DFT results

When Al_Si in orthorhombic scandium monosilicide (Pnma) (1 in 16) is calculated with GAM, the DOS within ~0.4 eV of EF is 0.499 states/eV per atom.
We ran r2SCAN+SOC on Alᵢ⁰ in trigonal YbAl₂Ge₂ (P3̄m1) (30-atom cell) (remark: doubtful) and found that its DOS within ~0.4 eV of EF is 1.746 states/eV per atom.